compound; symmetry; case; theory; remark; result
Ca8As5S; I-4; Sb substituting for As (site 2 of 2), 1 in 10; SOGGA11; -; electronic DOS in a window of about ±0.4 eV centered on the Fermi energy 0.467 states/eV per atom
Cu4AgDy; F-43m, #216; -; MS0; doubtful; "electronic DOS in a window of about ±0.4 eV centered on the Fermi energy 1.030 states/eV per atom; spin polarization around the Fermi energy -54.35 %"
Ni3Mg2As(10-10) surface; P6_3/mmc, #194; film thickness 8.6 Å; DFT (PBEsol); -; electronic DOS in a window of about ±0.2 eV centered on the Fermi energy 0.619 states/eV per atom
Cd5Zn3S7Se; P3m1; I substituting for S (site 5 of 7), 1 in 21; hybrid DFT (HSE06); -; "calculated maximum gap around the Fermi energy 1.441 eV; calculated energy gap between occupied and unoccupied states 0.000 eV"
Ir3Rh2CoSr3Ge6; F222, #22; -; DFT (PBEsol); -; average volume per atom 18.4 Å^3/atom
ZnHf2C(0 0 1) surface; Cmcm, #63; film thickness 4.5 Å; DFT (PBEsol); -; electronic DOS in a window of about ±0.2 eV centered on the Fermi energy 0.686 states/eV per atom
Ni4CuIn; F-43m; Zn substituting for Ni, 1 in 16; DFT-LDA; "not the ground state; doubtful: it includes the strain energy of another functional's geometry"; ΔE_sub -0.16 eV
CuCo4Ta; F-43m, #216; Au_Cu, 1 out of 4; DFT (PBEsol); -; ΔE_sub -0.16 eV
full-Heusler HfNi2Sn; Fm-3m; -; DFT (r2SCAN); -; electronic DOS in a window of about ±0.4 eV centered on the Fermi energy 0.523 states/eV per atom
BeAs2; P21/c; (100) surface, 8.4 Å film; hybrid DFT (HSE06); -; calculated band gap 1.69 eV
L12 InAg3; -; -; MS1; doubtful; electronic DOS in a window of about ±0.4 eV centered on the Fermi energy 0.309 states/eV per atom
wolframite-type MoNiO4(0 0 1) surface; -; film thickness 9.7 Å; DFT (r2SCAN); not the ground state; maximum local spin moment 1.632 Bohr magnetons
PdNiIn4; Fmmm; -; DFT (PBEsol); -; electronic DOS in a window of about ±0.4 eV centered on the Fermi energy 0.463 states/eV per atom
AlB2-type ZrB2(10-11) surface; -; film thickness 6.5 Å; hybrid DFT (HSE06); -; electronic DOS in a window of about ±0.2 eV centered on the Fermi energy 0.233 states/eV per atom
CaCuP2; -; (100) film, about 10 Å thick (on the ordered crystal's own axes), with Y for the outermost Ca; DFT (PBEsol); -; vacuum work function 4.29 eV
Ba3Ir4In4; I-42m; neutral Ba vacancy, 33-atom cell; DFT (r2SCAN); -; electronic DOS in a window of about ±0.4 eV centered on the Fermi energy 0.646 states/eV per atom
Pd2Cu3AuPt2; Fmmm, #69; -; DFT (r2SCAN); doubtful; formation energy referenced to the I4/mmm phases of Pt2AuCu5 and Pt2AuPd5 -1.147 meV/atom
IrLi2Br5Cl; P1, #1; -; rev-vdW-DF2; -; E_form -1.09 eV/atom
AuRuIr2Ca2; C2/m, #12; -; DFT-LDA; doubtful: it includes the strain energy of another functional's geometry; formation energy referenced to the Imma phases of CaIrAu and CaIrRu -6.155 meV/atom
Sc2SeS; P6_3/mmc, #194; Cl_Se, 1 out of 8; r2SCAN+rVV10+SOC; -; electronic DOS in a window of about ±0.4 eV centered on the Fermi energy 0.413 states/eV per atom
CoY2LaSr; P2/m, #10; Sc_La, 1 out of 6; DFT (r2SCAN); -; ΔE_sub 0.14 eV
VB2F8; C2/m; -; DFT (r2SCAN); -; maximum local spin moment 2.725 Bohr magnetons
W3Si5C8; Pm, #6; V_C⁰ (site 6 of 8), relative to the pure elements, supercell of 64 atoms; DFT (PBEsol); -; formation enthalpy 2.21 eV
NiCoSi2(1 0 0) surface; P2_1, #4; film thickness 13.2 Å; DFT (PBEsol); -; vacuum work function 5.03 eV
Ga2Ni4La3; C2/m, #12; -; DFT (r2SCAN); -; electronic DOS in a window of about ±0.4 eV centered on the Fermi energy 0.731 states/eV per atom
C14 V2Zr; -; -; hybrid DFT (HSE06); doubtful: it includes the strain energy of another functional's geometry; E_form 0.09 eV/atom
RhSbS3; -; sheet; DFT (PBEsol); -; ionization potential (IP) 5.00 eV
TiS2; I4_1/amd, #141; Se_S, 1 out of 32; DFT (PBEsol); -; ΔE_sub 0.35 eV
RhCoCu2Al6; P3m1; -; vdW-DF3-opt2; -; calculated band gap 0.00 eV
SnAg2Se3; Fdd2, #43; Na_Ag (site 1 of 3), 1 out of 8; MS-PBEl; doubtful: it includes the strain energy of another functional's geometry; ΔE_sub -1.85 eV
PdCoP; P4/nmm, #129; -; DFT (r2SCAN); -; electronic DOS in a window of about ±0.4 eV centered on the Fermi energy 0.284 states/eV per atom
Ni3CoTi4; Amm2, #38; -; hybrid DFT (HSE06); doubtful: it includes the strain energy of another functional's geometry; E_form -0.30 eV/atom